DFT results

Within r²SCAN, P_Si + H near the HfO₂/SiO₂/Si₀.₇₅Ge₀.₂₅(001) interface, Si₀.₇₅Ge₀.₂₅ pseudomorphically strained to Si (7.3 Å below interface 1 on the Si₀.₇₅Ge₀.₂₅ side, top SiO₂/Si₀.₇₅Ge₀.₂₅(001) interface) (remark: one site in one model; the passivant doesn't stay bonded at the defect; its depth differs with its charge; not checked against measurements) is found to have an energy gained by binding H, relative to interstitial H 6.6 Å into Si₀.₇₅Ge₀.₂₅, for EF at the Si₀.₇₅Ge₀.₂₅ valence-band edge of -0.12 eV, a binding energy (positive if bound) relative to interstitial H 6.6 Å into the Si₀.₇₅Ge₀.₂₅, Fermi level at mid-gap of Si₀.₇₅Ge₀.₂₅ of 0.45 eV and a H trapping energy relative to the H interstitial 6.6 Å into Si₀.₇₅Ge₀.₂₅ (positive = bound), EF = EC of Si₀.₇₅Ge₀.₂₅ of 0.46 eV.
Within r²SCAN, a Bi substitutional on Si (Bi_Si) in hafnium silicate (space group #141) is found to have a number of unpaired electrons in the -5 charge state of 0.0, a m_loc(Bi), q = -2, PAW-sphere projection of 0.42 μB and a m_loc(Bi), q = -4, PAW-sphere projection of 0.37 μB.
Within r²SCAN with HSE06 band edges, P on O's site in rhombohedral BaTiO3 (space group R3m) (with the pure elements as reservoirs) (remark: an unsure finite-size correction; not checked against measurements) is found to have a defect formation energy at mid-gap of 4.33 eV and a defect charge state q (EF at midgap) of 5 e.
The reaction O-SnMe3* + H2O → O-SnMe2(OH)* + CH4 (co-reactant's ligand exchange; following O-H* + SnMe4 → O-SnMe3* + CH4; the grafted Sn is bonded to one O of the surface) on hydroxylated β-Ga2O3(010), with 5.8 terminal OH and 5.8 bridging OH per nm² (1.37 nm² cell) was studied in rev-vdW-DF2//r²SCAN+rVV10 (remark: r2SCAN+rVV10 missed its lab check on barriers), where its activation energy with respect to the adsorbed reactant equals 1.36 eV, its saddle-point energy relative to the separated reactants equals 0.53 eV and its reverse activation barrier measured from the adsorbed final state equals 1.59 eV.
Within r²SCAN, H in an interstitial position (Hᵢ) in wurtzite beryllium oxide (net spin moment: 1 μB for charge 0, 0 μB for charge -1) (remark: one charge is never the lowest (negative U); such values missed their lab check) is found to have a ΔE_rel at q = 0, initial geometry q = -1 of 2.29 eV, a Huang–Rhys factor in charge state 0, starting from the geometry of charge state -1 of 24, a ħΩ (charge 0, 0/-1 configuration coordinate) of 91 meV, a ΔE_rel at q = -1, initial geometry q = 0 of 2.48 eV, a Huang–Rhys factor in charge state -1, starting from the geometry of charge state 0 of 24 and a ħΩ (charge -1, 0/-1 configuration coordinate) of 98 meV.
Within B2GP-PLYP-D3(BJ)//ωB97X-D3(BJ), the gas-phase ion-pair formation e⁻ + SeH(OSiMe3) → Se(OSiMe3)⁺ + H⁻ + e⁻ (remark: not checked against measurements) is found to have a 0 K thermochemical threshold energy of 10.34 eV.
Within r²SCAN with semicore states, a Ga atom (bonded to 4 O at 1.77 to 1.91 Å) in indium gallium oxide (amorphous, 1 In per 2 Ga) (sample 5, generated by quenching, no defect introduced) (remark: such values missed their lab check; a learned potential made the glass) is found to have a ⁷¹Ga C_Q of 26.2 MHz.
Within r²SCAN, a Ga atom (bonded to 4 O; 3.12 Å from the defect) at an O vacancy (charge +2; the missing O was bonded to 1 Ga and 3 Zn; nearest metals Zn at 2.1 Å, Zn at 2.3 Å, Zn at 2.5 Å, Ga at 3.1 Å and Zn at 3.3 Å) in amorphous Ga-Zn oxide (Ga:Zn = 1:2) (remark: such values missed their lab check; a learned potential made the glass; includes a lasting rearrangement of the glass) is found to have a ⁷¹Ga C_Q of 36.7 MHz and an EFG asymmetry parameter η of 0.49.
CH₃CHCH₂ on the mixed aluminum/ruthenium-terminated RuAl (110) surface was studied in detailed balance with unit sticking on r²SCAN+rVV10//rev-vdW-DF2 (remark: the same calculation in rev-vdW-DF2 missed its lab check on binding energies; the slab's lower magnetic state isn't used), where its log₁₀ of the desorption rate coefficient in s⁻¹ at 200 °C equals 1.2, its log₁₀ of the desorption rate coefficient in s⁻¹ at 300 °C equals 4.0 and its log₁₀ of the desorption rate coefficient in s⁻¹ at 400 °C equals 6.0.
Within rev-vdW-DF2, HCHO* on F-precovered Mo(110), 10.7 F nm⁻² (A = 1.12 nm²) (remark: this method missed its lab check on clean surfaces; the layer rearranges into a higher form than its reference, and a lower one may exist; the layer has a lower arrangement that the search missed) is found to have an adsorbate binding energy (negative = attractive) of -2.07 eV and a ΔΔE_ads vs. clean surface (positive = weaker binding) of 0.32 eV.
Within r²SCAN molecular dynamics, the recoil ejection of AlBr from the surface of (110) surface of aluminum, initially bare, with 4.4 bromine atoms added per square nanometer (2.917 eV outward recoil normal to the surface applied to all of AlBr including shared ligands, one trajectory, 7 Al-Al and 1 Br-Al bonds to the surface, Al 2.40 Å below the highest atom, A = 0.90 nm², T = 0 K) is found to have a max. displacement in the slab as the AlBr group gets clear of 0.20 Å.
The reaction Hf(OiPr)2* + F* + iPrOH(g) → Hf(OiPr)3* + HF(g) at a top Hf atom (originally bonded to 6 F) on HfF₄ surface with (100) orientation (cell area 1.52 nm²) was studied in r²SCAN+rVV10 (remark: not checked against measurements; a state may be metastable), where its reaction energy for uptake of the ligand equals 0.72 eV.
Within r²SCAN on r²SCAN+rVV10 geometries, a C atom (bonded to 2 H, C and Zn, and to Zn of the surface) of intact adsorbed ZnEt2 on hydroxyl-covered wurtzite-type ZnO(0001) bearing 5.6 bridge-bonded OH groups per square nanometer (surface coverage 0.92 nm⁻²) (remark: the slab has an unscreened polarization field; at best metastable, as a reacted form is lower; a bond of the surface opens) is found to have a ground-state q_Bader(C) of -0.40 e, a Bader charge on core-ionised C, counting the hole's positive charge of -1.17 e and a Bader electrons gained by the adsorbate upon core-hole creation (overestimates the charge transfer) of 0.27.
Within HSE06 on r²SCAN geometries, an O atom (bonded to 1 Ga and 3 Zn; 3.59 Å from the defect) at interstitial H (charge -1; as a hydroxyl; nearest metals Ga at 2.3 Å, Ga at 2.4 Å, In at 2.8 Å, In at 2.8 Å and Zn at 2.9 Å) in In-Ga-Zn oxide (amorphous, 1:1:2 metal atomic ratio) (remark: such values missed their lab check; a learned potential made the glass; it may ionize in a larger cell; metals trap two of the electrons, and in HSE06 such forms are almost never as stable as charge +1; includes a lasting rearrangement of the glass) is found to have a nuclear quadrupole coupling constant C_Q of ¹⁷O of 2.21 MHz.
a single Au adatom on Rh(100) was studied in transition-state theory on RPBE with r²SCAN+rVV10's prefactor (remark: the same calculation in r2SCAN+rVV10 missed its lab check on barriers), where its single-path hopping rate in the most favorable direction at 25 °C equals 24000 s⁻¹, its single-path hopping rate in the most favorable direction at 100 °C equals 910000 s⁻¹, its single-path hopping rate in the most favorable direction at 250 °C equals 5.9e+07 s⁻¹ and its single-path hopping rate in the most favorable direction at 400 °C equals 5.9e+08 s⁻¹.
Within r²SCAN, Mn migration by the interstitial mechanism in NbB2 (space group P6/mmm) (remark: not checked against measurements; the ideal crystal is unstable in this method) is found to have a migration energy along [100] of 1.72 eV, an activation energy for migration within the (001) plane of 1.75 eV, a migration barrier in all three dimensions of 2.64 eV, a highest saddle-point energy along the Mn diffusion path relative to bulk Mn of 7.76 eV, an energy of the true interstitial relative to the lowest-energy configuration, in which it occupies a host site of 1.55 eV and a direct interstitial hopping barrier (no intermediate substitutional configuration) of 0.21 eV.
A complex of a S substitutional on As and a vacancy on the As sublattice (S_As–V_As) in gallium arsenide (net spin moment: 0 μB for charge 0, 1 μB for charge -1) was studied in HISS (remark: the same atoms are lower as another defect; it has rearranged away from the named sites; one vibration describes it poorly; other motions may carry the capture; such barriers missed their lab check, and real ones can be far lower), where its Marcus barrier for hole capture in charge state -1 equals 0.01 eV.
A complex of a S substitutional on C and a vanadium substitutional on Si in 4H-silicon carbide (4H polytype, charge 0, spin 3/2, on the quasi-cubic site of C and the quasi-cubic site of Si, about Cs symmetry, nucleus: Si with 4 C at 1.82 to 1.91 Å, 3.14 Å from the atom with the most spin, mean of 2 alike) was studied in HSE06 (remark: the isotropic part lacks core polarization), where its smallest-magnitude principal value of the ²⁹Si hyperfine tensor equals -24.9 MHz, its ²⁹Si principal hyperfine coupling constant (intermediate in magnitude) equals -25.1 MHz and its ²⁹Si principal hyperfine coupling constant of largest magnitude equals -27.4 MHz.
aqueous-phase rupture of the Si–O linkage by the OH⁻ ion in tin silicate modeled as the cluster Si(OH)₃-OSn(OH)₃ (3 extra explicit H2O, [etchant] = 1 M, associative pathway) was studied in r²SCAN-D4/SMD//B3LYP-D4 (remark: this method missed its lab check; the metal has fewer neighbors than in many solids, so may react far more easily than its film; the metal may hold too few waters; forms with a further bridge, which can be much lower, were left out), where its ΔG‡(25 °C, largest rise from reactants or any earlier minimum) equals 70.2 kJ mol⁻¹ and its log10 k (Eyring, per bond, k in s⁻¹, 25 °C, 1 M etchant) equals 0.5.
Within ωB97M-V//r²SCAN+rVV10, Cl₂ on Ge(100)-(2×1) bearing an OH–H pair on every dimer in the same-side (non-alternating) arrangement along the row (coverage 0.78 per nm², reacted: split into Cl (on Ge) and Cl (unbound), 1 Cl-Cl bond opened) (remark: not checked against measurements; other products may be lower) is found to have an energy of reactive adsorption from the gas phase, negative for exothermic adsorption of -3.01 eV.
the reaction HCl* → Cl* + H* on Al/Ir-terminated IrAl(110) precovered with 7.8 Cl per nm² (1.02 nm² cell) was studied in harmonic transition-state theory on RPBE//rev-vdW-DF2 (remark: the barrier may be too high, as the path starts above the reactants' lowest state; the layer rearranges into a higher form than its reference, and a lower one may exist), where its log10(kf/s⁻¹) at 200 °C equals -2.3, its log10(kf/s⁻¹) at 300 °C equals 0.0, its log10(kf/s⁻¹) at 400 °C equals 1.7 and its log10(sr) at 300 °C, with sr the reactive sticking coefficient without blocking by the layer equals -14.5.
The etch step H(g) → H (on the site's neighbour Si), with the surface's Si-Si parted (the first reaction of H• near the Sn-Si back bond of (*Si)2(*SiH)SnH; Sn in place of the reacting Si atom) on silicon (100) surface in the 2×1 reconstruction with one hydrogen atom at each end of every dimer (in-plane cell area of 1.18 nm²) was studied in r²SCAN+rVV10, where its ZPE correction to ΔE_rxn (product relative to separated reactants) equals 0.18 eV.
Within PBEsol on HSE06 geometries, a complex of a Hf substitutional on Al and a Zr substitutional on Al (Hf_Al–Zr_Al) in aluminum nitride (charge 0, spin 1, about Cs symmetry, nucleus: N with 3 Al at 1.89 to 1.90 Å, 1 Hf at 2.10 Å and 1 Zr at 2.79 Å, 2.79 Å from the atom with the most spin) (remark: the ground state is unsure) is found to have a ¹⁴N isotropic hyperfine coupling constant of -0.12 MHz, a dipolar hyperfine coupling T of ¹⁴N (A∥ = A_iso + 2T) of -0.57 MHz, an e²Qq/h (¹⁴N) of -1.08 MHz and a net unpaired spin inside the atomic Voronoi polyhedron of 0.082 electrons.
Within DD-PBE0 on HSE06 geometries, Al on Y's site next to N on O's site in cubic Y2O3 (space group Ia-3) (charge +2, spin 1/2, on the Y site with 6 O at a mean 2.28 Å, about C1 symmetry, nucleus: Y with 6 O at 2.19 to 2.44 Å, 3.35 Å from the atom with the most spin) is found to have a net unpaired spin inside the atomic Voronoi polyhedron of 0.006 electrons.
A Ga atom (bonded to 4 O; 3.20 Å from the defect) at interstitial H (charge -1; as H on metal; nearest metals Ga at 1.6 Å, Ga at 2.3 Å, Ga at 2.6 Å, Ga at 3.0 Å and Ga at 3.2 Å) in amorphous Ga-Zn oxide (Ga:Zn = 5:1) was studied in HSE06 on r²SCAN geometries (remark: such values missed their lab check; a learned potential made the glass; usually not the lowest form at this charge), where its ⁷¹Ga C_Q equals 21.0 MHz.
Within HSE06 + one-dimensional multiphonon theory, O on N's site next to interstitial H in β-Si3N4 (space group P63/m) (on the N site with 3 Si neighbours at a mean 1.73 Å, net spin 1 μB at charge -1 and 0 μB at charge -2, in a metastable form at charge -2) (remark: one charge is never the lowest (negative U); the pair isn't bound at some charges; such values missed their lab check badly, and real capture can be far faster) is found to have an electron capture cross-section σn at 300 K via direct multiphonon emission, defect charge q = -1 before capture of 1.1e-21 cm², an electron capture cross-section σn at 150 K via direct multiphonon emission, defect charge q = -1 before capture of 1.4e-24 cm², an electron capture cross-section σn at 450 K via direct multiphonon emission, defect charge q = -1 before capture of 3.2e-20 cm², a direct multiphonon electron capture coefficient at 300 K for the defect in charge state -1 of 1.5e-14 cm³/s and a thermal activation energy of σn near 300 K, electron capture at q = -1 of 0.24 eV.
Within r²SCAN, a Zn atom (bonded to 4 O; 2.44 Å from the defect) at an O vacancy holding two H (charge +2; as one H on metal and a hydroxyl; the missing O was bonded to 4 In; nearest metals In at 2.2 Å, In at 2.2 Å, In at 2.5 Å, Zn at 3.0 Å and In at 3.1 Å) in In-Ga-Zn oxide (amorphous, 2:1:3 metal atomic ratio) (remark: not checked against measurements; a learned potential made the glass; includes a lasting rearrangement of the glass; without the cell's charged background, about 0.2 eV higher per unit of positive charge; with the core hole its sign may differ) is found to have an initial-state Zn 1s core-level shift (CLS) from the mean Zn binding energy in the defect-free film of 0.02 eV and an initial-state Zn 1s core-level binding energy shift relative to the same atom in the defect-free structure of 0.15 eV.
AlN:Ca,Si (16.7 and 16.7 cat%, respectively), layered hexagonal structure with the layers fixed flat (epitaxially strained to the (0001) plane of the wurtzite phase at +3% biaxial strain, single Al₃₂Ca₈Si₈N₄₈ SQS) was studied in HSE06 on r²SCAN+rVV10 geometries (remark: this method missed its lab check), where its calculated bandgap energy (counting any defect levels) equals 3.60 eV.
Na in an interstitial position (Naᵢ) in luzonite Ga₀.₇₅Al₀.₂₅As (space group #215) (ordered alloy) was studied in HSE06 + a hydrogenic model with r²SCAN's band mass (remark: a lower state may be missing; this method missed its lab check), where its (0/1+) CTL above the VBM equals 1.67 eV and its donor ionization energy (0/1+) equals 0.00 eV.
The reaction Ge-Se + H2O → Ge-OH + H-Se of one molecule with one Ge-Se bond in GeSe (amorphous) (one bond selected for low ETS, r = 2.52 Å, CN(attacked Ge) = 3 Se, CN(leaving Se) = 2 Ge, θ(Ge–Se–Ge) = 89°) was studied in r²SCAN+rVV10 (remark: a learned potential made the glass; the attacked bond doesn't fully break; a higher saddle may lie on the way), where its ZPE correction to the barrier measured from the separated reactants (free gas and empty glass) equals -0.06 eV.
An O atom (bonded to 1 Ga and 2 Zn; to 2 Ga and 2 Zn without the defect; 3.55 Å from the defect) at interstitial H (charge -1; as a hydroxyl; nearest metals Zn at 2.3 Å, Ga at 2.4 Å, Zn at 2.9 Å, Ga at 2.9 Å and Ga at 3.1 Å) in gallium zinc oxide (amorphous, 2 Ga per 1 Zn) was studied in r²SCAN (remark: not checked against measurements; a learned potential made the glass; metals trap two of the electrons; includes a lasting rearrangement of the glass; without the cell's charged background, about 0.2 eV higher per unit of positive charge; with the core hole its sign may differ), where its initial-state O 1s core-level shift (CLS) from the mean O binding energy in the defect-free film equals -0.60 eV and its initial-state O 1s core-level binding energy shift relative to the same atom in the defect-free structure equals -0.52 eV.
magnesium and tantalum co-doped HfO₂, monoclinic P21/c polymorph, 3.12% and 6.25% of cation sites respectively (0 GPa, Hf₂₉Ta₂MgO₆₄ quasirandom supercell, single configuration) was studied in r²SCAN+rVV10 (remark: not checked against measurements), where its bulk modulus K (VRH) equals 188 GPa and its Hill-averaged shear modulus equals 102 GPa.